First-principles data

* Y6IrAg5 (No. 65): r2SCAN meta-GGA n(Y 4d) per atom summed over filled states 2.1, centre of gravity of the occupied Y 4d states with respect to the Fermi energy -2.04 eV, n(Ir 5d) per atom summed over filled states 8.1, centre of gravity of the occupied Ir 5d states with respect to the Fermi energy -2.53 eV, n(Ag 4d) per atom summed over filled states 9.7, centre of gravity of the occupied Ag 4d states with respect to the Fermi energy -5.24 eV
* Hg5O4Br2 (Ibam): r²SCAN shifted to the HSE06 gap RI (long-wavelength limit) 2.35, electronic contribution to the dielectric constant 5.50, 589 nm refractive index 2.59, long-wavelength birefringence 0.069, birefringence at 589 nm 0.060, lowest photon energy with direct absorption coefficient α_dir ≥ 1 μm⁻¹ 2.05 eV
* La2NiSn3 (No. 8): r2SCAN meta-GGA total DOS at the Fermi energy calculated with SOC 0.43 per eV per atom
* SrLaY2Se4 (No. 10): r²SCAN+rVV10 imaginary part of the dielectric constant due to interband transitions at 3 eV 0.84, imaginary part of the dielectric constant due to interband transitions at 5 eV 6.4
* NbNiTe5 (No. 63): r²SCAN+rVV10 n(Ni 3d) per atom summed over filled states 8.8, centre of gravity of the occupied Ni 3d states with respect to the Fermi energy -2.37 eV, n(Nb 4d) per atom summed over filled states 4.3, centre of gravity of the occupied Nb 4d states with respect to the Fermi energy -2.70 eV, n(Te 5s) per atom summed over filled states 1.9, centre of gravity of the occupied Te 5s states with respect to the Fermi energy -11.43 eV
* Ca2HgSb (No. 38): r²SCAN+rVV10 bare Drude plasma energy 2.75 eV, smallest principal Drude plasma energy ħω_p 1.11 eV, energy of the lowest plasmon mode 1.44 eV, width Δ(ħω) of the transparency band above the plasmon 0.00 eV, solar absorptivity of the opaque material 56 %, luminous transmittance T_lum for a 10 nm thin film 24 %
* SmIrIn (No. 189): r2SCAN meta-GGA total DOS at the Fermi energy calculated with SOC 0.71 per eV per atom
* Hf2AgIn (No. 123): r2SCAN meta-GGA imaginary part of the dielectric constant due to interband transitions at 3 eV 13, imaginary part of the dielectric constant due to interband transitions at 5 eV 8.1
* HfRhPtIn (F-43m): r2SCAN meta-GGA bare Drude plasma energy 5.18 eV, energy of the lowest plasmon mode 13.96 eV, solar absorptivity of the opaque material 45 %, luminous transmittance T_lum for a 10 nm thin film 42 %, avg. Im ε_inter for λ from 800 to 2500 nm 27
* TiTaMo2 (No. 225): r2SCAN meta-GGA real permittivity ε′ at 633 nm -1.8, imaginary dielectric function ε2(633 nm) 16
* Ta2Pt9Zn (P4/mmm): r2SCAN meta-GGA optical absorption per unit volume of a small spherical particle in water between 400 and 700 nm 7.1 μm²/μm³, optical absorption per unit volume of a small spherical particle in water between 700 and 1350 nm 2.4 μm²/μm³
* CaCu2Zn5 (No. 71): r2SCAN meta-GGA Vzz(Ca) 2.31 ×10²¹ V/m², EFG asymmetry parameter η at the Ca site 0.45, Ca quadrupolar coupling constant CQ (absolute value) 2.28 MHz, highest ν_NQR(Ca) 0.479 MHz, Vzz(Cu) 1.19 ×10²¹ V/m², EFG asymmetry parameter η at the Cu site 0.03
* CsSrGaSe3 (Cmcm): r²SCAN+rVV10 volume 33.2 Å^3/atom
* NiIrPt2 (No. 160): r2SCAN meta-GGA average nickel spin moment with its induced spin polarisation included 0.91 μB
* ThSn2F8 (C2/m): HSE06 hybrid DFT calculated electronic band gap 5.53 eV
* TaMnGe (No. 189): r2SCAN meta-GGA nearest-neighbour bond length d(Mn–Ge) 2.45 Å, nearest-neighbour bond length d(Ta–Ge) 2.68 Å
* Ag2CoPdF6 (No. 2): HSE06 hybrid DFT magnitude of the largest Co magnetic moment within atomic spheres 2.62 μB
* Cs3Ca2InCl9 (P-3m1): r²SCAN+rVV10 shifted to the HSE06 gap RI (long-wavelength limit) 1.77, electronic contribution to the dielectric constant 3.12, 589 nm refractive index 1.77, long-wavelength birefringence 0.040, birefringence at 589 nm 0.023, lowest photon energy with direct absorption coefficient α_dir ≥ 1 μm⁻¹ 1.21 eV
* YScPt6 (No. 123): r2SCAN meta-GGA ΔEf -1.08 eV/atom
* Ba3Mg4Ge4 (Immm): r2SCAN meta-GGA Vzz(Mg) 0.58 ×10²¹ V/m², EFG asymmetry parameter η at the Mg site 0.49, Mg quadrupolar coupling constant CQ (absolute value) 2.79 MHz, highest ν_NQR(Mg) 0.801 MHz
* Li3YNp2Se6 (No. 12): r2SCAN meta-GGA nearest-neighbour bond length d(Li–Se) 2.83 Å, nearest-neighbour bond length d(Y–Se) 2.87 Å, nearest-neighbour bond length d(Np–Se) 2.93 Å
* La2CoInGa (No. 123): r2SCAN meta-GGA real permittivity ε′ at 633 nm -1.6, imaginary dielectric function ε2(633 nm) 16
* L12 HoGa3: r2SCAN meta-GGA n(Ho 5d) per atom summed over filled states 2.5, centre of gravity of the occupied Ho 5d states with respect to the Fermi energy -2.77 eV, n(Ga 4s) per atom summed over filled states 1.1, centre of gravity of the occupied Ga 4s states with respect to the Fermi energy -6.12 eV, n(Ga 4p) per atom summed over filled states 1.9, centre of gravity of the occupied Ga 4p states with respect to the Fermi energy -3.32 eV
* LuCrB4 (Pbam): r2SCAN meta-GGA incompressibility 212 GPa